formula; symmetry; system; theory; mean distance to the nearest neighbour [Å]; shortest distance from Li to its first shell of neighbours [Å]; longest distance from Li to its first shell of neighbours [Å]
Li7VAs4; C2/c; +3.6% shear strain between [100] and [010]; PBEsol; 2.481; 2.517; 3.101